Simulation summary

We ran DFT-r2SCAN on Ru₂Cu₂Co (Immm) (constrained to the Ru₂Rh₂Co lattice) and found that its D(E) averaged from about 0.2 eV below to about 0.2 eV above EF is 0.733 states/eV per atom, its spin polarization ratio near the Fermi energy is 6.57 % and its largest local magnetic moment (spin contribution) is 2.020 μB.
We ran r2SCAN+D3(BJ) on tin ditelluride (R3̄m) and found that its lowest zone-center optical phonon frequency (negative if imaginary) is 74.25 cm^-1.
When MgCu₂Sn (Fm3̄m) is calculated with DFT (LDA), the D(E) averaged from about 0.2 eV below to about 0.2 eV above EF is 0.261 states/eV per atom and the average electron speed at the Fermi level is 9.074 10⁵ m/s.
When Zr2Au3 (P4/nmm) is calculated with MACE-MPA-0 (machine-learned potential) (remark: without LO-TO splitting), the highest phonon wavenumber at q = 0 (without LO–TO splitting) is 187 cm^-1.